compound, system, method, remark, result
In-Ga-O in the amorphous phase (In:Ga at. ratio 1:1), "O atom (bonded to 3 In; 3.16 Å from the defect) at interstitial H (charge -1; as H on metal; nearest metals Ga at 1.7 Å, Ga at 2.0 Å, In at 3.1 Å, In at 3.1 Å and In at 3.3 Å)", HSE06 on r2SCAN geometries, such values missed their lab check; a learned potential made the glass; usually not the lowest form at this charge, oxygen-17 quadrupolar coupling C_Q 6.38 MHz
amorphous In-Ga-Zn oxide (In:Ga:Zn = 1:2:1), "O atom (neighbours Zn at 1.88 Å (which has 4 O), Zn at 1.96 Å (3 O), Ga at 1.98 Å (6 O), Zn at 2.09 Å (4 O); 2.62 Å from the defect) at interstitial H (charge -1; as H on metal; nearest metals Zn at 1.6 Å, Zn at 1.8 Å, Zn at 2.9 Å, In at 3.3 Å and Ga at 3.5 Å)", HSE06 on r2SCAN geometries, such values missed their lab check; a learned potential made the glass; usually not the lowest form at this charge; includes a lasting rearrangement of the glass, oxygen-17 quadrupolar coupling C_Q 2.54 MHz; η (EFG) 0.33
amorphous In-Ga-Zn oxide (In:Ga:Zn = 10:1:1), "O atom (bonded to 4 In; 3.57 Å from the defect) at an O vacancy holding one H (charge +1; as H on metal; the missing O was bonded to 4 In; nearest metals In at 2.0 Å, In at 2.5 Å, In at 2.6 Å, In at 3.4 Å and In at 4.2 Å)", r2SCAN, such values missed their lab check; a learned potential made the glass, oxygen-17 quadrupolar coupling C_Q -1.86 MHz; η (EFG) 0.84
Ga-Zn-O in the amorphous phase (Ga:Zn at. ratio 1:5), "O atom (bonded to 1 Ga and 2 Zn; 3.63 Å from the defect) at interstitial H (charge -1; as a hydroxyl; nearest metals Zn at 2.3 Å, Zn at 2.3 Å, Ga at 2.4 Å, Zn at 2.4 Å and Zn at 2.6 Å)", r2SCAN, "such values missed their lab check; a learned potential made the glass; it may ionize in a larger cell; metals trap two of the electrons, and in HSE06 such forms are almost never as stable as charge +1", oxygen-17 quadrupolar coupling C_Q 4.25 MHz; η (EFG) 0.79